Computed values

[r²SCAN] SrB2MnO6 in R-3, N(O) center, site fraction 1/24: lattice constant a = 4.801 Å, lattice constant c = 16.38 Å, mean distance from the doped site to its nearest neighbour = 1.449 Å, change in volume per atom = 0.514 %
[r²SCAN] Nb-Co-Au compound NbCo4Au in F-43m: lattice constant a = 6.759 Å
[r²SCAN] calcium palladium gallium silicide Ca2Pd4Ga3Si in P-4m2, Pt(Pd) center (site 1 of 3), Pt doping level: 12.5%: lattice constant a = 4.194 Å, lattice constant c = 10.48 Å, mean distance from the doped site to its 4 nearest neighbours = 2.511 Å, change in volume per atom = 0.262 %
[r²SCAN] Ta-Mo compound TaMo3 in C2/m: lattice constant a = 18.32 Å, lattice constant b = 4.493 Å, lattice constant c = 3.187 Å, density = 12.06 g/cm³, mean distance to the nearest neighbour = 2.736 Å, β of the conventional cell = 99.99 °
[r²SCAN] Ag-In-Sn compound Ag3In4Sn in P3m1, Sb(Sn) center, site fraction 1/4 (remark: doubtful: the cells may differ in a second way, such as a distortion that only some of them made, so their differences needn't come from the stated change): lattice constant a = 3.156 Å, lattice constant c = 21.53 Å, mean distance from the doped site to its 12 nearest neighbours = 3.466 Å, change in volume per atom = 1.516 %
[HSE06] SnPb5SeTe5 in Pm: lattice constant a = 7.895 Å, lattice constant b = 4.547 Å, lattice constant c = 11.19 Å, density = 7.737 g/cm³, mean distance to the nearest neighbour = 3.094 Å, β of the conventional cell = 90.39 °
[r²SCAN] Cu-Zn-Sn compound Cu4Zn8Sn in C2/m, Al(Zn) center (14-fold site), site fraction 1/16: lattice constant a = 9.938 Å, lattice constant b = 8.687 Å, lattice constant c = 5.024 Å, mean distance from the doped site to its 14 nearest neighbours = 2.837 Å, change in volume per atom = 0.457 %
[r²SCAN] niobium tungsten molybdenum carbide Nb2W2Mo3C7 in P3m1, Ag(Mo) center (site 2 of 3), Ag doping level: 11.1%: lattice constant a = 2.959 Å, lattice constant c = 19.91 Å, mean distance from the doped site to its 6 nearest neighbours = 2.358 Å, change in volume per atom = 0.873 %